Simulation summary

Crystal & Space group & Case & Functional & Remark & Average carrier speed at the Fermi level [×10⁵ m/s] \\
\hline
cubic Au1 Li3 & Fm$\bar{3}$m, no. 225 & r2SCAN structure & PBEsol & the lattice has imaginary phonons at 295 K in one or more functionals & 8.71 \\
cubic Al12 Re1 & Im$\bar{3}$, no. 204 & r2SCAN structure & HSE06 & - & 8.65 \\
tetragonal Cu2 K1 Se2 & I4/mmm, no. 139 & r2SCAN structure & HSE06 & - & 5.04 \\
LaNi2Sn2 & I4/mmm & r2SCAN structure & r2SCAN & - & 5.31 \\
eta-phase (Nb$_3$Ni$_2$Si) & - & r2SCAN structure & HSE06 & - & 1.76 \\
BaCu & P63/mmc & r2SCAN structure & LAK & without dispersion, so weakly bound layers or chains may lie too far apart & 4.86 \\
monoclinic Mo2 S2 Sb1 & P2$_1$/m, no. 11 & r2SCAN structure, axes b < a < c & r2SCAN with spin–orbit coupling & - & 4.07 \\
monoclinic Ca1 Pd1 Si1 & P2$_1$/c, no. 14 & r2SCAN structure, axes b < a < c & PBEsol & - & 4.37 \\